DFT results

Within PBE0-D3(BJ)//ωB97X-D3(BJ) (ωB97X-V for some structures), the gas-phase oxidative addition MoCp(CO)(NO) + H2O → MoHCp(OH)(CO)(NO) (remark: the same calculation in ωB97M-V missed its lab check on activation energies) is found to have an activation enthalpy at 298 K (from separated reactants, singlet path) of -6.1 kJ/mol.
Within optB88-vdW//PBE0-D3(BJ), the gas-phase reaction cyclo[C(CH3)(SiCl3)CHCHCHCH] → cyclo[C(CH2)CHCHCHCH] + SiHCl3 (remark: the same calculation in ωB97M-V missed its lab check on main-group barriers) is found to have an activation enthalpy at 298 K (one step) of 300.3 kJ/mol.
Within ωB97M-V//ωB97X-D3(BJ), the gas-phase protolysis CoCp(CO)2 + N2H4 → Co(NH2NH)(CO)2 + CpH (remark: this method missed its lab check on activation energies) is found to have an activation enthalpy at 298 K (from separated reactants, singlet path) of 156.8 kJ/mol.
the gas-phase reaction Si(OCH3)3(CH2CH2CH3) + SiH3NHSiH3 → Si(OCH3)2(N(SiH3)2)(CH2CH2CH3) + CH3OH (second reactant: a molecular model of an imide bridge; surface modeled: silicon nitride) was studied in r2SCAN-D4//ωB97X-D3(BJ) (remark: not checked against measurements), where its activation enthalpy at 298 K (from separated reactants, singlet path) equals 119.0 kJ/mol.
Within PBE0-D3(BJ)//ωB97X-D3(BJ), the gas-phase reaction Mo(cyclo[CH2CHCHCHCHCHCH])(CO)2 + Si(OH)2(OSiH3)2 → MoH(cyclo[CH2CHCHCHCHCHCH])(OSi(OH)(OSiH3)2)(CO)2 (second reactant: a molecular model of a geminal silanol; surface modeled: silica) (remark: not checked against measurements) is found to have an activation enthalpy at 298 K (from separated reactants, singlet path) of -14.6 kJ/mol.
Within ωB97M-V//PBE0-D3(BJ), the gas-phase reaction BiH2(OiPr) → BiH3 + Me2CO (remark: not checked against measurements) is found to have an activation enthalpy at 298 K (one step) of 193.6 kJ/mol, a Gibbs energy of activation at 298 K and 1 bar (one step) of 195 kJ/mol, a Gibbs energy of activation at 500 K and 1 bar (one step) of 196 kJ/mol and a Gibbs energy of activation at 700 K and 1 bar (one step) of 197 kJ/mol.
Within r2SCAN-D4//ωB97X-D3(BJ), the gas-phase formation of SiH3OCH3 and HN(CH3)2 from SiH3N(CH3)2 and CH3OH by protonolysis (remark: the same calculation in ωB97M-V missed its lab check on activation energies) is found to have an activation enthalpy at 298 K (from separated reactants, singlet path) of 38.7 kJ/mol.
the gas-phase reaction CH3CH2I → C2H4 + HI was studied in PBE0-D3(BJ) (remark: the same calculation in ωB97M-V missed its lab check on main-group barriers), where its activation enthalpy at 298 K (one step) equals 213.6 kJ/mol and its activation entropy at 298 K and 1 bar (one step) equals 9 J/(mol K).
the gas-phase reaction NH3 + Si(OH)(OSiH3)3 → H2O + Si(NH2)(OSiH3)3 (second reactant: a molecular model of a lone silanol; surface modeled: silica) was studied in PBE0-D3(BJ)//ωB97X-D3(BJ) (remark: not checked against measurements), where its activation enthalpy at 298 K (from separated reactants, singlet path) equals 119.7 kJ/mol.
Within r2SCAN-D4//ωB97X-D3(BJ), the gas-phase reaction CoCp(CO) + Si(OH)2(OSiH3)2 → CoH(OSi(OH)(OSiH3)2)Cp(CO) (second reactant: a molecular model of a geminal silanol; surface modeled: silica) (remark: not checked against measurements) is found to have an activation enthalpy at 298 K (from separated reactants, triplet path) of 82.4 kJ/mol.
the gas-phase reaction SiMe(OMe)3 + NH3 → Si(NH2)(OMe)3 + CH4 was studied in ωB97M(2)//PBE0-D3(BJ) (remark: not checked against measurements; the barrier from the reactants' complex may be much higher), where its activation enthalpy at 298 K (one step, from separated reactants) equals 211.7 kJ/mol.
the gas-phase reaction SiMe3(NHSiMe3) + HF → SiMe2F(NHSiMe3) + CH4 was studied in ωB97M(2)//PBE0-D3(BJ) (remark: not checked against measurements; the barrier from the reactants' complex may be much higher), where its activation enthalpy at 298 K (one step, from separated reactants) equals 127.0 kJ/mol.
the ligand-exchange reaction Pt(acac)2(g) + AlH3(g) → PtH(acac)(g) + AlH2(acac)(g) (acac: acetylacetonate) was studied in ωB97M-V//ωB97X-D3(BJ) (remark: not checked against measurements; a far lower saddle may exist), where its activation enthalpy at 298 K (from separated reactants, singlet path) equals -25.2 kJ/mol.
the gas-phase reaction GeMe3(NiPr2) → GeHMe3 + iPrN=CMe2 was studied in ωB97M-V//PBE0-D3(BJ) (remark: not checked against measurements), where its activation enthalpy at 298 K (one step) equals 294.5 kJ/mol, its Gibbs energy of activation at 298 K and 1 bar (one step) equals 295 kJ/mol, its Gibbs energy of activation at 500 K and 1 bar (one step) equals 296 kJ/mol and its Gibbs energy of activation at 700 K and 1 bar (one step) equals 297 kJ/mol.
the gas-phase protolysis TaCl5 + (CH3)3CNH2 → Ta((CH3)3CNH)Cl4 + HCl was studied in r2SCAN-D4//ωB97X-D3(BJ) (remark: the same calculation in ωB97M-V missed its lab check on activation energies), where its activation enthalpy at 298 K (from separated reactants, singlet path) equals 26.3 kJ/mol.
the gas-phase reaction TaCl4(NEtMe) → TaHCl4 + MeN=CHMe was studied in PBE0-D3(BJ) (remark: not checked against measurements; the saddle lies below the separated products), where its activation enthalpy at 298 K (one step) equals 158.9 kJ/mol and its activation entropy at 298 K and 1 bar (one step) equals -14 J/(mol K).
the gas-phase reaction Mo(NtBu)2(StBu)2 → Mo(NtBu)2(SH)(StBu) + Me2C=CH2 was studied in r2SCAN-D4//ωB97M-V (remark: not checked against measurements), where its activation enthalpy at 298 K (one step) equals 175.4 kJ/mol.
the gas-phase reaction BiH2(NMe2) → BiH3 + MeN=CH2 was studied in ωB97M(2)//PBE0-D3(BJ) (remark: not checked against measurements), where its activation enthalpy at 298 K (one step) equals 269.9 kJ/mol.
Within CCSD(T)//PBE0-D3(BJ), the gas-phase reaction AlH2(Me-amd) → AlH2(CH3) + CH3NCNCH3 (Me-amd: N,N'-dimethylacetamidinate) (remark: the same calculation in ωB97M-V missed its lab check on main-group barriers; the saddle lies below the separated products; a bond opens before this saddle, over an unknown barrier) is found to have an activation enthalpy at 298 K (one step) of 255.5 kJ/mol.
the gas-phase reaction SiH3N(C(CH3)(NCH(CH3)2))(CH(CH3)2) → SiHN(C(CH3)(NCH(CH3)2))(CH(CH3)2) + H2 was studied in optB88-vdW//PBE0-D3(BJ) (remark: the same calculation in ωB97M-V missed its lab check on main-group barriers), where its activation enthalpy at 298 K (one step) equals 205.2 kJ/mol.
Within PBE0-D3(BJ), the gas-phase reaction CoCp2 + H2 → CoCpH + CpH (remark: not checked against measurements; the saddle lies below the separated products; a ground state's spin is unsure; the products need a change of spin; oxidative addition wasn't searched) is found to have an activation enthalpy at 298 K (one step, from separated reactants) of 133.3 kJ/mol and an activation entropy at 298 K and 1 bar (one step, from separated reactants) of -105 J/(mol K).
Within ωB97M(2)//PBE0-D3(BJ), the gas-phase reaction SiF3CH3 → CH3F + SiF2 (remark: the same calculation in ωB97M-V missed its lab check on main-group barriers) is found to have an activation enthalpy at 298 K (one step) of 510.3 kJ/mol.
Within r2SCAN-D4//PBE0-D3(BJ), the gas-phase reaction Te(OEt)2 → Te(OH)(OEt) + C2H4 (remark: not checked against measurements) is found to have an activation enthalpy at 298 K (one step) of 217.8 kJ/mol.
Within ωB97M-V//PBE0-D3(BJ), the gas-phase reaction CH3CH(OH)CH2NCH2 → CH3CHCHNCH2 + H2O (remark: this method missed its lab check on main-group barriers) is found to have an activation enthalpy at 298 K (one step) of 258.1 kJ/mol.
the gas-phase reaction V(NEtMe)4 → VH(NEtMe)3 + MeN=CHMe was studied in ωB97M(2)//PBE0-D3(BJ) (remark: not checked against measurements), where its activation enthalpy at 298 K (one step) equals 188.3 kJ/mol.
the gas-phase abstraction pathway from SnCl4 + SiH3 to SnCl3 + SiH3Cl was studied in PBE0-D3(BJ)//ωB97X-D3(BJ) (remark: the same calculation in ωB97M-V missed its lab check on activation energies), where its activation enthalpy at 298 K (from separated reactants, doublet path) equals -6.2 kJ/mol.
the gas-phase reaction AsH2(OtBu) → AsH2(OH) + Me2C=CH2 was studied in ωB97M(2)//PBE0-D3(BJ) (remark: not checked against measurements), where its activation enthalpy at 298 K (one step) equals 233.8 kJ/mol.
the gas-phase reaction AlH2Br → AlBr + H2 was studied in CCSD(T)//PBE0-D3(BJ) (remark: the same calculation in ωB97M-V missed its lab check on main-group barriers), where its activation enthalpy at 298 K (one step) equals 307.1 kJ/mol.
Within PBE0-D3(BJ)//ωB97X-D3(BJ), the gas-phase reaction HfCp2Cl2 + SiH(NH2)3 → HfHCp2Cl + SiCl(NH2)3 (second reactant: a molecular model of a hydride on nitride; surface modeled: silicon nitride) (remark: not checked against measurements) is found to have an activation enthalpy at 298 K (from separated reactants, singlet path) of 73.2 kJ/mol.
the gas-phase conversion of Ir(acac) to IrH(CH3O)(acac) by oxidative addition of CH3OH (acac: acetylacetonate) was studied in ωB97M-V//ωB97X-D3(BJ) (remark: this method missed its lab check on activation energies), where its activation enthalpy at 298 K (from separated reactants, singlet path) equals -65.3 kJ/mol.
Within PBE0-D3(BJ)//ωB97X-D3(BJ), the vapor-phase ligand metathesis of In(CH3)3 with SiH(CH3)3 giving InH(CH3)2 and Si(CH3)4 (remark: not checked against measurements) is found to have an activation enthalpy at 298 K (from separated reactants, singlet path) of 121.2 kJ/mol.
the gas-phase reaction TaF5 + H2 → TaHF4 + HF was studied in ωB97M-V//PBE0-D3(BJ) (remark: not checked against measurements; the saddle lies below the separated products), where its activation enthalpy at 298 K (one step, from separated reactants) equals 148.6 kJ/mol, its Gibbs energy of activation at 298 K and 1 bar (one step, from separated reactants) equals 181 kJ/mol, its Gibbs energy of activation at 500 K and 1 bar (one step, from separated reactants) equals 204 kJ/mol and its Gibbs energy of activation at 700 K and 1 bar (one step, from separated reactants) equals 228 kJ/mol.